Cs2K2Cd4As3P (Cm, #8) by HISS => effective mass of electrons 0.08 mₑ
Ba2AgAsO6 (I4/m, #87) by HISS => effective mass of electrons 2.28 mₑ
Ba2AlAsO6 (Fm-3m, #225) by r2SCAN meta-GGA => effective mass of electrons 0.22 mₑ
FrRbTiCl6 (F-43m) by r2SCAN meta-GGA (remark: doubtful) => effective mass of electrons 2.99 mₑ
Na2Mg2PAs (P4mm) by GGA-PBEsol => effective mass of electrons 0.15 mₑ
cadmium magnesium oxide (CdMg3O4) (Cmmm, #65) by BEEF-vdW => effective mass of electrons 0.28 mₑ
Au3TaSeTe3 (R3m) by vdW-DF3-opt1 => effective mass of electrons 0.27 mₑ
Ga2B3P5 (Imm2) by TASK => effective mass of electrons 0.30 mₑ
Cs2CaBrClI2 (Immm, #71) by GGA-PBEsol => effective mass of electrons 0.32 mₑ
Zn2GeSiN4 (I-42m, #121) by r2SCAN meta-GGA => effective mass of electrons 0.26 mₑ
rubidium potassium calcium phosphide (RbKCa2P2) (P4mm, #99) by r2SCAN meta-GGA => effective mass of electrons 0.31 mₑ
BSiAsN4 (R3) by r2SCAN+rVV10 => effective mass of electrons 0.60 mₑ
SrZnO2 (Cmcm) by GGA-PBEsol => effective mass of electrons 0.31 mₑ
CuAgBi2O4 (C2/m) by r2SCAN meta-GGA => effective mass of electrons 0.40 mₑ
rubidium tin hydride (Rb2SnH6) (P-3m1, #164) by OFR2 => effective mass of electrons 0.40 mₑ
RbNaS (F-43m) by DFT-LDA => effective mass of electrons 0.29 mₑ
francium indium selenide (FrInSe2) (R-3m, #166) by GGA-PBEsol => effective mass of electrons 0.10 mₑ
SnGe2SiO8 (Cmmm) by GGA-PBEsol => effective mass of electrons 0.25 mₑ
strontium calcium phosphide (SrCa2P2) (P-3m1, #164) by AM05 => effective mass of electrons 0.67 mₑ
scandium lutetium tantalum oxide (ScLu2TaO7) (Cmcm, #63) by HSE06 hybrid DFT => effective mass of electrons 1.01 mₑ
H2As2ZrO6 (P-3m1, #164) by r2SCAN meta-GGA => effective mass of electrons 0.73 mₑ
Cd2SiGePSbAs2 (P1, #1) by DFT-LDA => effective mass of electrons 0.04 mₑ
Mg4NbPN6 (Cm, #8) by r2SCAN meta-GGA (remark: doubtful) => effective mass of electrons 1.00 mₑ
Sr6SSe3Te2 (C2/m) by HSE06 hybrid DFT (remark: doubtful) => effective mass of electrons 0.37 mₑ